Computed values

| crystal | symmetry | measured | theory | calculated minimum direct energy gap [eV] |
|---|---|---|---|---|
| Al2Te3 | R-3c | Al2Te3 (hexagonal, P63mc): band gap = 2.3 eV | r2SCAN+D4 | 0.819 |